Simulation summary

With RPBE at r2SCAN's lattice, we obtain for a carbon-on-silicon antisite adjacent to a substitutional nitrogen impurity at the carbon site in 4H-SiC (4H polytype, charge state +1, point group Cs) a mean distance from C to 3 C neighbours (for the defect's C) of 1.531 Å and a mean distance from N to 3 Si neighbours (for the defect's N) of 1.788 Å.
Calculations on a carbon interstitial adjacent to a carbon interstitial in cubic diamond (C) (C2h, q = +1) with PBEsol at r2SCAN's lattice (remark: the defect has a further local mode, which wasn't calculated) yield a mean distance from C to 3 C neighbours (for the other of the defect's two C) of 1.339 Å and a mean distance from C to 3 C neighbours (for one of the defect's two C) of 1.339 Å.